Calculated properties

r2SCAN gives K2PbSnGeTe4 (Cm) a ΔH_f of -0.6 eV atom⁻¹.
PBEsol+DMFT predicts that Ba2CrNbO6 (Fm-3m) (-0.8% uniaxial strain along [111]) (remark: not the ground state) has a max. long-lived d moment (PM state) of 2.877 μ_B and a largest instantaneous d-shell moment m_inst of 3.039 μ_B.
r2SCAN+D3(BJ) predicts that C10H10Cl2HgN6O2 (P-1) (remark: doubtful) has a m_e* of 5.72 m_0.
TASK gives C6H9N3Te2 (P21) a m_e* of 0.91 m_0.
HSE06 predicts that HfZr2CrC4 (P1) (Cm order) (remark: doubtful: it includes the strain energy of another functional's geometry) has an E − E(C2/m ordering) of 6.702 meV per atom.
RPA@r2SCAN predicts that the barium titanium hydride BaTiH4 (R-3m) (remark: doubtful: it includes the strain energy of another functional's geometry) has a ΔH_f of -0.2 eV atom⁻¹.
SevenNet-l3i5 (machine-learned potential) predicts that HfZrSn2As2 (I-4m2) has a cell volume per atom of 21 A^3/atom.
AM05 gives KZnF3 (Pm-3m) (on the lattice of KPdF3) a calculated direct gap E_g,dir of 4.387 eV.
PBEsol gives the calcium lanthanum manganese oxide CaLa2MnO6 (R-3) a cell volume per atom of 13 A^3/atom.
DD-RSH-CAM predicts that rhombohedral potassium niobate (R3m) ((11-20)-plane biaxial strain: -3%) has a calculated direct gap E_g,dir of 5.551 eV.
HSE06 predicts that intermetallic Fe3Co4Ga2 (P-3m1) has a calculated electronic band gap of 0.0 eV.
r2SCAN predicts that ordered InSe1.25S0.75 (Cm) (Cm ordered phase, 44% dissimilar pairs) (remark: doubtful: it includes the strain energy of another functional's geometry) has a ΔH_f of -0.5 eV atom⁻¹.
PBEsol predicts that Ba2Lu2O5 (Ima2) (-0.75% biaxial strain in the (100) plane) has an E_strained − E_unstrained of 1.149 meV per atom and a ⟨σ_∥⟩ (tension positive) of -1.224 GPa.
r2SCAN gives Ti2PdCuGa4 (Amm2) a calculated electronic band gap of 0.0 eV.
OFR2 predicts that AlAsSSe3 (P1) (+0.8% uniaxial strain along [010]) has a cell volume per atom of 26 A^3/atom.
Stillinger-Weber (force field) predicts that ordered Cd0.75Zn0.25Se0.25Te0.75 (P3m1) has a cell volume per atom of 31 A^3/atom.